When a 6-atom Ru cluster on TiN(111) terminated by a complete O layer at the positions of the next N layer (lowest-energy geometry found, no chemical reaction with the support) is calculated with RPBE (remark: the same calculation in r2SCAN+rVV10 missed its lab check; rests on an intact structure that is metastable against reacting with the surface; an idealized termination), the energy to split into adsorbed clusters of 4 and 2 atoms is 5.25 eV. We ran rev-vdW-DF2 on Rh_6 adsorbed on TMS-functionalized α-cristobalite SiO2(101) (2.4 O-TMS and 2.4 OH groups per nm²) (lowest-energy geometry found, no chemical reaction with the support) (remark: the same calculation in r2SCAN+rVV10 missed its lab check; may include a change of the surface itself; an atom lies within the surface; rests on an intact structure that is metastable against reacting with the surface) and found that its energy to split into adsorbed clusters of 4 and 2 atoms is 3.12 eV and its energy to split into adsorbed clusters of 3 and 3 atoms is 4.00 eV. We ran RPBE on Mo cluster with 6 atoms on Ir(111) (lowest-energy geometry found, no chemical reaction with the support) (remark: the same calculation in r2SCAN+rVV10 missed its lab check; rests on an intact structure that is metastable against reacting with the surface) and found that its energy to split into adsorbed clusters of 4 and 2 atoms is 0.85 eV. We ran PBEsol on a 6-atom Mo cluster on monolayer WSe2 (lowest form found, unreacted with the surface) (remark: the same calculation in r2SCAN+rVV10 missed its lab check; rests on an intact structure that is metastable against reacting with the surface) and found that its energy to split into adsorbed clusters of 4 and 2 atoms is 5.43 eV. When Mn_6 cluster on monolayer WS2 (lowest-energy geometry found, no chemical reaction with the support) is calculated with HSE06+D3(BJ)//r²SCAN+rVV10 (remark: the same calculation in r2SCAN+rVV10 missed its lab check; rests on an intact structure that is metastable against reacting with the surface; the flat form isn't level), the energy to split into adsorbed clusters of 4 and 2 atoms is 1.60 eV.